At the DFT (PBEsol) level, a rutile TiO₂ supercell (16 formula units) with 3 Ta and 1 Li substituting for Ti atoms (lowest-energy configuration found, relaxed at zero stress, space group Cm, ideal rutile axes a ≤ b, single domain, clamped, 0 K) (remark: the same calculation in r2SCAN+rVV10 missed its lab check; the rutile cell can't hold a distortion that may lower it; functionals disagree on how polar it is; the cell is polar, so this may be a frozen ferroelectric's response; undoped rutile TiO2 comes out much too soft) shows a lowest principal static k-value of 148, a middle eigenvalue of ε_static of 206 and a largest principal zero-frequency dielectric constant of 310.